Simulation summary

compound & space group & case & measured & functional & remark & result \\
\hline
GeBi$_2$Te$_4$ & R3m, #160 & 2D form, 1-layer & bulk GeBi2Te4 (R-3m): band gap 0.23 eV & DFT-HSE06 & - & calculated smallest direct gap 0.852 eV \\
AgPb & - & (110) film, about 13 Å thick & - & DFT-PBE & - & lattice constant a 3.662 Å; lattice constant b 5.179 Å; mean distance to the nearest neighbour 3.104 Å; height between the outermost atoms 10.54 Å \\
GeSn$_3$Si$_2$N$_8$ & Pm, #6 & - & - & DFT-r2SCAN & doubtful & hole mass (harmonic mean over directions) 9.247 m_e \\
W$_2$MoSi$_6$(001) slab & Immm, #71 & thickness t = 19.4 Å & - & DFT-PBE & - & density of states within about 0.2 eV of the Fermi level 0.344 states/eV per atom \\